With GGA-PBEsol, we obtain for hexagonal TiWCAs (space group P-6m2) an enthalpy of formation of -0.56 eV atom⁻¹.

Calculations on orthorhombic magnesium titanium trioxide (space group Cmc21) with GGA-PBEsol yield an enthalpy of formation of -2.95 eV atom⁻¹. Experiment gives MgTiO3 (geikielite, rhombohedral, R-3) a formation enthalpy of -1573 kJ/mol, or -3.2601 eV/atom (298 K).

With MACE-MPA-0 (machine-learned potential), we obtain for SrCuGe2 (space group R-3m) an enthalpy of formation of -0.34 eV atom⁻¹.

With PET-OMat-S (machine-learned potential), we obtain for Cd3HgZn2Te6 (space group P3m1) an enthalpy of formation of -0.40 eV atom⁻¹.